compound & system & method & remark & C 1s core-level binding energy (CLBE, from the surface's pre-adsorption vacuum level, aligned to one measured peak) [eV] \\
\hline
hydroxylated α-cristobalite SiO$_2$(101) (single silanols, 4.9 OH/nm²) & C atom (in C5H14InO; bonded to 3 H and In; one of 2 alike) of reacted InMe2(OiPr) (turned into C5H14InO (with H from the slab, on O)), coverage 0.61 per nm² & HSE06 ΔSCF on r²SCAN+rVV10 geometries & its lab check passed, but had no case like this; other products may be lower & 289.58 \\
bare (100)-oriented silicon surface with asymmetric dimers in a primitive (2×2) pattern & C atom (bonded to H, 2 C and Mg; one of 4 alike) of intact adsorbed MgCp2, coverage 0.85 per nm² & PBEsol ΔSCF on r²SCAN+rVV10 geometries & its lab check passed, but had no case like this; partly dissociated, with a bond stretched by over 18%; less sure, as electrons probably drifted into a level that the hole pulls down & 289.78 \\